DFT results

Compound, Space group, Case, Method, Remark, Highest long-lived on-site d-electron moment in the paramagnetic (PM) phase [Bohr magnetons], Largest instantaneous d-shell magnetic moment [Bohr magnetons]
4Ha-NbSe2, -, "phosphorus substitutional on selenium (site 1 of 4), 1 in 24", PBEsol+DMFT, -, 0.277, 1.715
CoNi4Ag3, "Cmmm, #65", -, PBEsol+DMFT, -, 1.595, 1.841
molybdenite (MoS2), "P63/mmc, #194", -, PBEsol+DMFT, -, 0.000, 1.725
CoSb2O3Br2, P-1, "sheet, 2 layers", PBEsol+DMFT, not the ground state, 2.865, 2.890